Task: estimate the r2SCAN+rVV10 result for the etch step (*N)2(*NH)Si(OH) + HF(g) + H2O(g) → (*N)2(*NH)SiF + H2O(g) + H2O(g) (HF replacing OH, with H2O as the proton's relay) on β-Si3N4(0001) with 6.0 OH and 6.0 NH per nm² (1.50 nm² cell) (remark: one edge is a state of the slab's back; the surface is metastable, as it has a lower form).
Answer: highest occupied level of the slab (before the step, relative to vacuum) -6.62 eV, lowest unoccupied level of the slab (before the step, relative to vacuum) -1.99 eV, highest occupied level of the slab (after the step, with any gaseous product gone, relative to vacuum) -6.57 eV and lowest unoccupied level of the slab (after the step, with any gaseous product gone, relative to vacuum) -1.94 eV

Q: What does r2SCAN+rVV10 give for the etch step (*O)3SiCl + HF(g) + H2O(g) → (*O)2SiClF + *OH + H2O(g) (HF breaking the Si-O back bond, with H2O as the proton's relay) on α-cristobalite SiO2(101) with 4.9 Cl per nm² (1.63 nm² cell)?
A: The highest occupied level of the slab (after the step, with any gaseous product gone, relative to vacuum) is -8.39 eV, the lowest unoccupied level of the slab (after the step, with any gaseous product gone, relative to vacuum) is -1.71 eV and the change in the cell's outward dipole (after the step, with any gaseous product gone, from the surface before the step) is 0.06 e Å.